Formula	Space group	Case	Method	Remark	Result
rutile SnO2	P42/mnm	Al on Sn's site, charge 0, spin 1/2, about C2v symmetry, nucleus: O with 1 Al at 2.12 Å and 2 Sn at 2.21 Å, with the most spin	PBEsol on HSE06 geometries	-	¹⁷O hyperfine coupling (Axx + Ayy + Azz)/3 -17.0 MHz; ¹⁷O anisotropic HFCC A_aniso (A∥ = A_iso + 2A_aniso) -66.3 MHz; quadrupolar coupling constant χ of oxygen-17 -3.01 MHz; atomic spin population (Voronoi partitioning) 0.464 electrons
a-InGaO (In:Ga = 2:1)	-	O vacancy (charge +1; the missing O was bonded to 4 In; nearest metals In at 2.1 Å, In at 2.2 Å, In at 2.3 Å, In at 2.7 Å and Ga at 3.6 Å)	LAK on r2SCAN geometries	not checked against measurements; a learned potential made the glass; this form is never the stable one in HSE06	rms width of the whole ESR spectrum from In, Ga and H hyperfine coupling 227.6 mT; rms EPR linewidth ΔB_rms (whole pattern, In, Ga and H hyperfine structure, top-contributing nucleus left out) 112.3 mT; spin participation number divided by the number of atoms in the cell (N ≈ 180) 0.055
AlH3 adsorbed on the Mo (110) facet	-	-	detailed balance with unit sticking on r2SCAN+rVV10//rev-vdW-DF2	the same calculation in rev-vdW-DF2 missed its lab check on binding energies; some starts fell apart, so it may be short-lived	log10 of the thermal desorption rate constant k_des in s⁻¹ at 200 °C -20.7; log10 of the thermal desorption rate constant k_des in s⁻¹ at 300 °C -14.3; log10 of the thermal desorption rate constant k_des in s⁻¹ at 400 °C -9.9
interstitial-type O defect near the boundary of non-crystalline HfO2 on non-crystalline InGaZnO4	-	0.5 Å into the amorphous HfO2 from interface 1, bonded to 1 Hf + 1 O + 1 Zn at charge 0, bonded to 1 Hf + 1 In + 1 Zn at charge -2	HSE	one site in one model; its depth differs with its charge; this method missed its lab check	isotropic O-17 hyperfine coupling constant of the atom with the largest spin density, charge state -1 -56.9 MHz